- SrLu2HfO6 [R-3]: DFT (PBEsol) electron band mass 0.43 m_0